DFT results

formula	space group	theory	nearest-neighbour bond length d(Zr–Ir) [Å]	nearest-neighbour bond length d(Mg–Ir) [Å]
MgZr2Ir2	P4/mbm	DFT-r2SCAN	2.73	2.99